LaF3(0001), reaction La* + 3 F* + 3 HNMe2(g) → La vacancy + La(NMe2)3(g) + 3 HF(g) at a top La atom (originally bonded to 9 F), surface area of 1.33 nm² per cell by HSE06-D3(BJ)//r²SCAN+rVV10 (remark: r2SCAN+rVV10 missed its lab check on which materials etch) => overall reaction energy per atom removed 10.22 eV